Simulation summary

formula	symmetry	case	functional	remark	result
Cu2 Hf1	P6/mmm	-	RPA on RPBE's orbitals, for r2SCAN's lowest face	-	RPA surface energy 1.93 J m-2
CsI7	Cmcm	(310) surface	r2SCAN+rVV10	-	surface energy γ 0.11 J m-2
I1 S8 Si2 Tb3	C2/c	-	DFT (r2SCAN)	-	formation energy per atom -1.64 eV per atom
Bi3 Mn1 Rh1	Cmmm	(010) facet	r2SCAN+rVV10	-	electron work function 4.04 eV
Sc4In2C	I4/mmm	-	DFT (r2SCAN)	-	calculated density 4.65 g/cm3; cohesive energy of the solid 4.62 eV per atom; total DOS at the Fermi energy 0.639 per eV per atom
O16 Os1 Zn15	P1	-	DFT (r2SCAN)	-	shear modulus μ 40 GPa; Young's modulus E 109 GPa
Cd1 F6 Zr1	R-3	(10-11) facet	r2SCAN+rVV10	-	valence band maximum below the vacuum level 10.25 eV
O9 Ti2 V4	P-3c1	(0001) facet	the study of adsorption in HSE06 (starting from r2SCAN+rVV10's structures)	-	HSE06 adsorption energy of H -0.25 eV
C1 Cl1 La2	R-3m	-	DFT (r2SCAN)	-	formation energy per atom -1.26 eV per atom
η-Ti3N2	R-3m	-	DFT (r2SCAN)	-	total magnetic moment per atom 0.00 μ_B/atom
La1 N5 Th4	I4/m	-	DFT (r2SCAN)	-	formation energy per atom -1.71 eV per atom
As5 Ba2 Ni6	I4/mmm	-	DFT (r2SCAN)	-	bulk modulus K 84 GPa
RbY3Pt8	R3m	-	DFT (PBEsol)	-	cell volume per atom 18.6 Å^3/atom
GdFe4B	P6/mmm	(10-10) surface	RPBE	-	adsorption energy of atomic hydrogen at the GGA-RPBE level -0.771 eV
C2 Co1 Tm1	Amm2	(100) facet	RPBE	on (100), with the saddle 0.19 eV below the gas	activation barrier E_a for dissociating gaseous NH3 on the surface, calculated with the RPBE functional 0.00 eV
Mg3Ag7In2	I4/mmm	(100) surface	DFT (r2SCAN)	-	surface energy γ 0.85 J m-2
Co2Pt3	R-3m	-	DFT (r2SCAN)	-	calculated density 16.85 g/cm3; energy relative to competing phases 62 meV/atom; cohesive energy of the solid 5.38 eV per atom; total DOS at the Fermi energy 0.83 per eV per atom
Fe64 Si63 Sn1	Pm-3m	-	DFT (PBEsol)	-	cell volume per atom 10.3 Å^3/atom
Ga7 Te10	R32	-	G0W0@r2SCAN (with r2SCAN's spin-orbit coupling added)	-	theoretical minimum direct band gap (G0W0+SOC) 1.80 eV; lowest direct bandgap relative to the fundamental bandgap (one-shot GW with spin-orbit interaction) 0.07 eV
Fe3 Mn1 P2	Pm	-	DFT (r2SCAN)	-	shear modulus μ 92 GPa; Young's modulus E 230 GPa
Au2 Pd5 Sb1	I4/mmm	(112) facet	DFT (r2SCAN)	-	electron work function 4.78 eV
Mg17 Sr2	R-3m	(11-23) facet	r2SCAN+rVV10	-	surface energy γ 0.84 J m-2
In2GeSe4	C2/m	Ti on In's site	the study of a defect in HSE06 (in r2SCAN+rVV10's lattice)	-	HSE06 donor charge transition level below the conduction band minimum 0.54 eV; deepest defect level from the nearest band edge (HSE06) 0.08 eV
Ga3 Si1 Y3	Imm2	(001) facet	RPA, on RPBE's structures	-	E_ads^RPA(CO) -1.02 eV